First-principles data

DFT (r2SCAN) run on TcBe3(110) surface (Pm-3m, no. 221) finished: workfunction = 4.9 eV
DFT (r2SCAN) run on MnNiSn(210) surface (F-43m, no. 216) finished: workfunction = 4.3 eV